First-principles data

GaInN4ScY [No. 160], 1 + 1 superlattice | PBEsol | density ρ 6.562 g cm⁻³ | average nearest-neighbor distance 2.249 angstrom | cell parameter a 3.243 angstrom | unit-cell parameter c 31.20 angstrom | mean bond length at the In site for 6-fold coordination 2.322 angstrom | mean bond length at the Y site for 6-fold coordination 2.349 angstrom
CoMnNi6 [No. 38] | PBEsol | density ρ 9.111 g cm⁻³ | average nearest-neighbor distance 2.436 angstrom | cell parameter a 3.483 angstrom | lattice constant b 6.990 angstrom | unit-cell parameter c 6.978 angstrom | mean bond length at the Ni site for 8-fold coordination 2.457 angstrom